Simulation summary

1. Sr4NiPtCu2P4 in Imm2: r²SCAN (remark: doubtful) mean density of states in a window of roughly ±0.4 eV centred on E_F 0.299 states/eV per atom
2. ordered In0.25Al0.75N in P3m1, +1.6% (0001) biaxial strain: PET-MAD-S 1.6+D3(BJ) (machine-learned potential) E_strained − E_unstrained 6.926 meV/atom, average in-plane stress (tensile positive) 5.855 GPa
3. YPdAs in F-43m: TM enthalpy of formation -1.05 eV per atom
4. LuO3 in Cmcm, -1% (001) biaxial strain: HSE mean density of states in a window of roughly ±0.2 eV centred on E_F 0.329 states/eV per atom, E_strained − E_unstrained 1.287 meV/atom, average in-plane stress (tensile positive) -1.781 GPa
5. Ba3O2Se in P-3m1: LDA average electron effective mass 0.47 m₀
6. BaSnWO6 in P312: HSE C13 46.93 GPa, C33 93.61 GPa, C44 28.76 GPa, Poisson's ratio ν_H in the Hill approximation 0.320, v_L (polycrystal) 4.719 km s⁻¹, speed of sound (shear waves, polycrystal) 2.430 km s⁻¹
7. YHBr2 in P63/mmc, +2.4% equibiaxial strain in (0001), other strain components zero: HSE06+D3 theoretical band gap 4.62 eV
8. NbTiSi in I4/mmm: PET-OMat-S (machine-learned potential) volume per atom 15.9 Å3/atom
9. InAl2GaTeSe3 in Cm: r2SCAN+D3(BJ) (remark: doubtful) average electron effective mass 0.40 m₀
10. NbPt in Pmma: r²SCAN enthalpy of formation -0.69 eV per atom
11. corundum-type V2O3 in R-3c: GGA-PBEsol mean density of states in a window of roughly ±0.4 eV centred on E_F 0.514 states/eV per atom, spin polarisation of the electronic states near the Fermi level 22.62 %, maximum spin magnetic moment on a single atom 0.868 μB; vs experiment: ordered moment 1.2 μB (for V)
12. NiSiO3 in R-3, uniaxial strain ε = -0.75% along [0001]: rigid-ion Morse (force field) volume per atom 9.1 Å3/atom